Simulation summary

At the DFT-r2SCAN level, SrNi₂AsN (Cmcm) shows a field gradient Vzz (N) of -1.04 ×10²¹ V/m², a field gradient's asymmetry (N) of 0.81, a quadrupole coupling size (N) of 0.514 MHz and a highest NQR line (N) of 0.490 MHz.
According to r²SCAN+rVV10, C₅H₄BrClCuN (P2₁/c) has a field gradient Vzz (N) of -7.08 ×10²¹ V/m², a field gradient's asymmetry (N) of 0.25, a quadrupole coupling size (N) of 3.50 MHz, a highest NQR line (N) of 2.84 MHz, a field gradient Vzz (Cu) of -5.44 ×10²¹ V/m² and a field gradient's asymmetry (Cu) of 0.50.
According to DFT-r2SCAN, LaAlSi (I4₁md) has a field gradient Vzz (La) of 1.28 ×10²¹ V/m², a field gradient's asymmetry (La) of 0.85, a quadrupole coupling size (La) of 6.39 MHz, a highest NQR line (La) of 1.26 MHz, a field gradient Vzz (Al) of 0.39 ×10²¹ V/m² and a field gradient's asymmetry (Al) of 0.94.
According to r²SCAN+rVV10, Rb₃Ac₃UTe₈ (R3̄m) has a field gradient Vzz (Rb) of -2.36 ×10²¹ V/m², a field gradient's asymmetry (Rb) of 0.20, a quadrupole coupling size (Rb) of 7.61 MHz, a highest NQR line (Rb) of 3.83 MHz, a field gradient Vzz (Ac) of 8.80 ×10²¹ V/m² and a field gradient's asymmetry (Ac) of 0.16.
According to DFT-r2SCAN, La₂MgPt₄Sb₃ (P4̄m2) has a field gradient Vzz (La) of -3.82 ×10²¹ V/m², a field gradient's asymmetry (La) of 0.82, a quadrupole coupling size (La) of 19.0 MHz, a highest NQR line (La) of 3.79 MHz, a field gradient Vzz (Mg) of 0.05 ×10²¹ V/m² and a field gradient's asymmetry (Mg) of 0.00.
According to DFT-r2SCAN, ordered Ba₀.₅Ca₀.₅Pt₅ (Pmmm) has a field gradient Vzz (Ba) of 10.7 ×10²¹ V/m², a field gradient's asymmetry (Ba) of 0.04, a quadrupole coupling size (Ba) of 61.2 MHz, a highest NQR line (Ba) of 30.6 MHz, a field gradient Vzz (Ca) of 3.21 ×10²¹ V/m² and a field gradient's asymmetry (Ca) of 0.10.
At the DFT-r2SCAN level, Ba₂Mg₂Ga (C2/c) shows a field gradient Vzz (Ba) of 4.68 ×10²¹ V/m², a field gradient's asymmetry (Ba) of 0.75, a quadrupole coupling size (Ba) of 26.7 MHz, a highest NQR line (Ba) of 14.5 MHz, a field gradient Vzz (Mg) of 1.28 ×10²¹ V/m² and a field gradient's asymmetry (Mg) of 0.50.
At the DFT-r2SCAN level, Ba₂CdUO₆ (Fm3̄m) shows a field gradient Vzz (Ba) of 0.00 ×10²¹ V/m², a field gradient Vzz (Cd) of 0.00 ×10²¹ V/m², a field gradient Vzz (U) of 0.00 ×10²¹ V/m², a field gradient Vzz (O) of 1.98 ×10²¹ V/m², a field gradient's asymmetry (O) of 0.00 and a quadrupole coupling size (O) of 1.23 MHz.
According to r²SCAN+U, MgFeP₂O₇ (P1̄) has a field gradient Vzz (Mg) of -1.17 ×10²¹ V/m², a field gradient's asymmetry (Mg) of 0.54, a quadrupole coupling size (Mg) of 5.61 MHz, a highest NQR line (Mg) of 1.60 MHz, a field gradient Vzz (Fe) of 15.3 ×10²¹ V/m² and a field gradient's asymmetry (Fe) of 0.63.
According to DFT-r2SCAN, Ca2PuO6 (Pnnm) has a field gradient Vzz (Ca) of 1.23 ×10²¹ V/m², a field gradient's asymmetry (Ca) of 0.45, a quadrupole coupling size (Ca) of 1.21 MHz and a highest NQR line (Ca) of 0.255 MHz.
According to DFT-r2SCAN, TmOs₂Si₂ (I4/mmm) has a field gradient Vzz (Si) of 1.25 ×10²¹ V/m² and a field gradient's asymmetry (Si) of 0.00.
According to r²SCAN+rVV10, Bi₂Sb₂Te₃ (R3̄m) has a field gradient Vzz (Bi) of 4.75 ×10²¹ V/m², a field gradient's asymmetry (Bi) of 0.00, a quadrupole coupling size (Bi) of 48.5 MHz and a highest NQR line (Bi) of 8.08 MHz.